Computed values

Formula; Space group; System; Functional; Result
W2Mo2S7Se; Pm, #6; -3% uniaxial strain along [010]; HSE06@PBE; computed energy gap 1.3 eV
Co2RuO4 (cobalt ruthenium oxide); Imma, #74; +2% uniaxial strain along [010], other dimensions held; PBE; "⟨dNN⟩ 1.961 angstrom; shortest Co–neighbor distance in the first coordination shell 1.943 angstrom; maximum first-shell Co–neighbour separation r_max 1.981 angstrom"